| compound | symmetry | method | result | measured |
|---|---|---|---|---|
| gamma-copper(I) bromide | - | r²SCAN | density 5.27 g/cm³; energy above competing phases 48 meV/atom; cohesive energy 2.94 eV/atom | density = 5.132 g/cm³ (γ, 289 K, pycnometry), cohesive energy = 134.8 kcal/mol (298 K) |
| Re2BeB | Amm2 | r²SCAN | density 15.83 g/cm³; cohesive energy 6.47 eV/atom; states at Fermi level 0.43 per eV per atom | - |
| PmRu$_{2}$CP | Cmcm | r²SCAN | density 8.63 g/cm³; energy above competing phases -34 meV/atom; states at Fermi level 0.32 per eV per atom | - |
| YNiBN | P4/nmm | r²SCAN | density 6.31 g/cm³; energy above competing phases -16 meV/atom; cohesive energy 6.15 eV/atom; states at Fermi level 0.33 per eV per atom | - |
| chalcopyrite silver gallium selenide | - | r²SCAN+rVV10 | density 5.69 g/cm³; cohesive energy 3.42 eV/atom | density = 5.741 g/cm³ (tetragonal, single crystal), cohesive energy = 3.651 eV per atom (mass spectrometry) |
| RbMgBr3 | P63/mmc | r²SCAN+rVV10 | density 3.82 g/cm³; energy above competing phases -16 meV/atom; cohesive energy 3.27 eV/atom | - |
| KPaO$_{3}$ | Pnma | r²SCAN+rVV10 | density 6.50 g/cm³; energy above competing phases -64 meV/atom; cohesive energy 6.66 eV/atom | - |
| ZnCo2O4 | Fd-3m | r²SCAN+U | density 6.25 g/cm³; energy above competing phases -47 meV/atom | - |